Computed values

Y6In2CO (space group Fm-3m), S_O, 1 in every 4 substituted
functional: r2SCAN+D3(BJ)-ATM
substitution energy E_sub: 2.9 eV

Sc2Bi3SbTe9 (space group P1), Sb_Bi^{0} (site 3 of 3), 30-atom cell, chemical potentials of the pure elements
functional: r2SCAN+D3(BJ)-ATM
defect formation enthalpy ΔHf: 0.3 eV

Ba3HfFe2O9 (space group P-3m1), V_O^{0} (next to 2 Fe), 30-atom cell, chemical potentials of the pure elements
functional: GGA-PBEsol
defect formation enthalpy ΔHf: 2.0 eV

InBiO2 (space group P63/mmc), (10-10) surface, 8.7 Å film
functional: HISS
density of states within about 0.2 eV of the Fermi energy: 0.114 states/eV per atom

La2Ru2Zn (space group C2/m)
functional: r²SCAN
density of states within about 0.4 eV of the Fermi energy: 0.678 states/eV per atom

CaAu4Ag2 (space group I4/mmm), (101) surface plane, 12.8 Å thick layer
functional: HISS
calculated E_gap: 0.0 eV

Sc5HfN4, (100)-oriented film, thickness ≈ 13 Å, indices referred to the ordered cell, In substituted for the outermost Sc
functional: GGA-PBEsol
nearest-neighbor distance averaged over all atoms: 2.188 Å
geometric thickness (center to center of the outermost atoms): 13.34 Å
distance from a substituted site to the nearest host atom in the film: 2.271 Å

Au7GaSn2Sb2 (space group I4/mmm), neutral Ga-on-Sn antisite, 24-atom cell
functional: r²SCAN
average outward displacement of the defect's nearest neighbors: -0.104 Å
largest host-atom relaxation distance: 0.211 Å

KFeCl4 (space group P2_1/c), (001) surface plane, 4.9 Å thick layer
functional: HSEsol
magnetization M: 0.8 μ_B/atom

LaPdAuIn (space group R3m), (11-20) surface, 7.1 Å film
functional: GGA-PBEsol
specific surface energy: 1.0 J m⁻²

Pd14ZnAs (space group Amm2), V_Pd^{0} (site 5 of 7), 32-atom cell, chemical potentials of the pure elements
functional: r2SCAN+rVV10
defect formation enthalpy ΔHf: 1.4 eV

La2Ag2SiSn (space group P3m1), V_Si^{0}, 24-atom cell, chemical potentials of the pure elements
functional: PET-OMat-S (machine-learned potential)
remark: doubtful: the cells may differ in a second way, such as a distortion that only some of them made, so their differences needn't come from the stated change
defect formation enthalpy ΔHf: 2.0 eV

BaMg3 (space group Fm-3m), (110) surface plane, 5.5 Å thick layer
functional: HSE
remark: doubtful: it includes the strain energy of another functional's geometry
specific surface energy: 0.4 J m⁻²

In2GaAs2Sb (space group Pmm2), S_As (site 3 of 4), 1 in every 8 substituted
functional: GGA-PBEsol
calculated energy gap between occupied and unoccupied states: 0.000 eV

V2MoAu (space group P4/mmm), (110) surface plane, 6.6 Å thick layer
functional: HISS
WF: 4.7 eV

YAsO (space group Imm2), (100) surface plane, 7.8 Å thick layer
functional: LDA
WF: 3.4 eV